Calculated properties

ZrSeS/WSSe van der Waals heterostructure; r2SCAN+rVV10 with HSE06 band edges; conduction band lineup (top layer measured from the bottom layer) -1.51 eV
PtTeSe/PdS2 van der Waals heterostructure; r2SCAN+rVV10 with HSE06 band edges; conduction band lineup (top layer measured from the bottom layer) -0.446 eV
PtSSe on WSeS; r2SCAN+rVV10 with HSE06 band edges; conduction band lineup (top layer measured from the bottom layer) 0.0880 eV
GeBi2Te4/antimonene van der Waals heterostructure; r2SCAN+rVV10 with HSE06 band edges; conduction band lineup (top layer measured from the bottom layer) -1.25 eV
WS2/Mo0.75W0.25Se2 van der Waals heterostructure; r2SCAN+rVV10 with HSE06 band edges; conduction band lineup (top layer measured from the bottom layer) -0.0434 eV
PtSeS/Mo0.5W0.5Se2 van der Waals heterostructure; r2SCAN+rVV10 with HSE06 band edges; conduction band lineup (top layer measured from the bottom layer) -0.830 eV
MoSe2/PtSSe van der Waals heterostructure; r2SCAN+rVV10 with HSE06 band edges; conduction band lineup (top layer measured from the bottom layer) 0.0374 eV
HfS2 on MoSeS; r2SCAN+rVV10 with HSE06 band edges; conduction band lineup (top layer measured from the bottom layer) -0.505 eV
MoSeS/HgI2 van der Waals heterostructure; r2SCAN+rVV10 with HSE06 band edges; conduction band lineup (top layer measured from the bottom layer) -0.472 eV
WSSe on MoTeS; r2SCAN+rVV10 with HSE06 band edges; conduction band lineup (top layer measured from the bottom layer) 1.36 eV
TiNBr/GaSe van der Waals heterostructure; r2SCAN+rVV10 with HSE06 band edges; conduction band lineup (top layer measured from the bottom layer) -1.98 eV
MoSSe/ZrS2 van der Waals heterostructure; r2SCAN+rVV10 with HSE06 band edges; conduction band lineup (top layer measured from the bottom layer) 1.33 eV
SiH/BiOBr van der Waals heterostructure; r2SCAN+rVV10 with HSE06 band edges; conduction band lineup (top layer measured from the bottom layer) 2.20 eV
PtSeS/HfSeS van der Waals heterostructure; r2SCAN+rVV10 with HSE06 band edges; conduction band lineup (top layer measured from the bottom layer) 0.129 eV
ZrSeS/PdS2 van der Waals heterostructure; r2SCAN+rVV10 with HSE06 band edges; conduction band lineup (top layer measured from the bottom layer) -0.805 eV
HfSeS/PtSeTe van der Waals heterostructure; r2SCAN+rVV10 with HSE06 band edges (remark: unreliable, as it has next to no gap); conduction band lineup (top layer measured from the bottom layer) -0.920 eV
SiH on SnSe2; r2SCAN+rVV10 with HSE06 band edges (remark: unreliable, as it has next to no gap); conduction band lineup (top layer measured from the bottom layer) 2.34 eV
PdS2/MoTeS van der Waals heterostructure; r2SCAN+rVV10 with HSE06 band edges; conduction band lineup (top layer measured from the bottom layer) 0.700 eV
HfSSe/MoTe2 van der Waals heterostructure; r2SCAN+rVV10 with HSE06 band edges; conduction band lineup (top layer measured from the bottom layer) -0.985 eV
PtSTe/WSe2 van der Waals heterostructure; r2SCAN+rVV10 with HSE06 band edges; conduction band lineup (top layer measured from the bottom layer) -0.240 eV
In2Se3-tet/HfSSe van der Waals heterostructure; r2SCAN+rVV10 with HSE06 band edges; conduction band lineup (top layer measured from the bottom layer) 0.761 eV
PtSeS/MoTe2 van der Waals heterostructure; r2SCAN+rVV10 with HSE06 band edges; conduction band lineup (top layer measured from the bottom layer) -0.698 eV
ZrS2/ZrSe2 van der Waals heterostructure; r2SCAN+rVV10 with HSE06 band edges; conduction band lineup (top layer measured from the bottom layer) -0.0848 eV
PdSe2/ZrS2 van der Waals heterostructure; r2SCAN+rVV10 with HSE06 band edges; conduction band lineup (top layer measured from the bottom layer) 1.18 eV